Simulation summary

Within r2SCANh, of the electrons alone, at long wavelengths, Zn3Si2As6H4 (space group I-42d) is found to have an optical index n of 2.815 and a birefringence Δn of 0.052.
La2YTa2SbO12 (space group C2/c) was studied in HSEsol, of the electrons alone, at long wavelengths, where its optical index n equals 2.017 and its birefringence Δn equals 0.098.
NaCa2GdFe4Ti8O24 (space group Pmm2) was studied in HSE06, on the structure from r2SCAN+U, of the electrons alone, at long wavelengths, where its optical index n equals 2.332 and its birefringence Δn equals 0.078.
Cr4Ti5GeO18 (space group P-1) was studied in HSEsol, of the electrons alone, at long wavelengths, where its optical index n equals 2.301 and its birefringence Δn equals 0.147.
Within HSE06, of the electrons alone, at long wavelengths, Ti5WO13 (space group P-1) is found to have an optical index n of 2.387 and a birefringence Δn of 0.114.
Within HSE06, on the structure from r2SCAN+U, of the electrons alone, at long wavelengths, Cu3Nb2O8 (space group P-1) is found to have an optical index n of 2.182 and a birefringence Δn of 0.245.
Na2Cr3Hf4Si3O24 (space group P1) was studied in r2SCAN, of the electrons alone, at long wavelengths, where its optical index n equals 1.827 and its birefringence Δn equals 0.058.
Within PBEsol+U, of the electrons alone, at long wavelengths, K5MnZrNbO5F6 (space group P-421m) is found to have an optical index n of 1.787 and a birefringence Δn of 0.239.
Sr18NiTi8O36 (space group C2/m) was studied in r2SCAN, of the electrons alone, at long wavelengths, where its optical index n equals 2.192 and its birefringence Δn equals 0.097.
Within r2SCANh, of the electrons alone, at long wavelengths, NaAu3Ga4S8 (space group Pbam) is found to have an optical index n of 2.323 and a birefringence Δn of 0.358.
Within HSE06, on the structure from r2SCAN, of the electrons alone, at long wavelengths, Ti2RuO6 (space group P42/mnm) is found to have an optical index n of 2.659 and a birefringence Δn of 0.123.
Within HSE06, of the electrons alone, at long wavelengths, MoO3 (space group Pbcn) is found to have an optical index n of 2.149 and a birefringence Δn of 0.412. In the lab, MoO3 (Pnma) shows a refractive index of 2.3.
Within PBE0, of the electrons alone, at long wavelengths, RbTlEr4Ta2W4O24 (space group P-1) is found to have an optical index n of 1.647 and a birefringence Δn of 0.008.